Computed values

Ni3Cu5 (space group Cmmm); WC (remark: doubtful: it includes the strain energy of another functional's geometry); formation energy: 0.0 eV/atom
Ga₂In₅As₇ (space group R3m, no. 160); r²SCAN+rVV10 (remark: doubtful: it includes the strain energy of another functional's geometry); formation energy: -0.4 eV/atom
CuLiRbAs (space group P2₁/m, no. 11); PET-MAD-S 1.6 (machine-learned potential); formation energy: -0.5 eV/atom
Bi₃TaLi₁₂O₁₆ (space group R3m, no. 160); MACE-MPA-0 (machine-learned potential); formation energy: -1.9 eV/atom